Computed values

## BaCdSbP (P4/nmm), wavelength: 633, thickness: 10
PBEsol, for the best-conducting or the mean polarisation results
lowest plasmon energy for the most conductive or the average polarisation: 11.86 eV